{"compound": "InNi4Nd", "space_group": "F-43m, #216", "method": "r²SCAN", "formation energy [eV/atom]": -0.29}